{"formula": "B4 ZnO", "case": "nitrogen-zinc pair (N_O–Zn_i), q = +1", "xc": "r2SCAN", "remark": "such values missed their lab check, which had only other elements", "initial-state Zn 2p core-level shift ΔEB with respect to the perfect crystal for the atom at 1.0 Å from the defect centre [eV]": 1.74, "initial-state Zn 2p core-level shift ΔEB with respect to the perfect crystal for the atom at 1.9 Å from the defect centre [eV]": 1.42, "initial-state Zn 2p core-level shift ΔEB with respect to the perfect crystal for the atom at 2.0 Å from the defect centre [eV]": 0.90, "initial-state Zn 2p core-level shift ΔEB with respect to the perfect crystal for the atom at 2.6 Å from the defect centre [eV]": 0.28, "initial-state Zn 2p BE shift vs. pristine bulk (one atom at 2.9 Å from the defect center, lower-valued of 2 distinct environments there) [eV]": 0.64, "Zn 2p BE shift vs. defect-free bulk in the initial-state approximation (single atom 2.9 Å from the defect centre, higher-valued of 2 environments at this distance) [eV]": 0.71}